Simulation summary

HgCdS2 (R3m), (11-20) surface, ending in HgCdS2 over HgCdS2 / r2SCAN+rVV10 / surface energy per unit area: 0.47 J/m²
(001) cesium yttrium pyrophosphate surface (No. 14), outermost layer O, subsurface O and Cs / r2SCAN / energy of filled surface states above the top of the valence band: 0.59 eV / isotropic surface stress f (tensile positive): 0.5 N/m
(100) Sr₂BN₂F surface (No. 62), outermost layer Sr, subsurface F / r2SCAN / lowest empty surface level below the bottom of the conduction band: 1.31 eV / isotropic surface stress f (tensile positive): -0.3 N/m
copper(I) dicyanamide (No. 63), Mg dopant on a Cu site / r2SCAN+rVV10 with HSE06 band edges / no. of unpaired e⁻ (charge +1): 0.00 / no. of unpaired e⁻ (charge 0): 1 / no. of unpaired e⁻ (charge -1): 0.00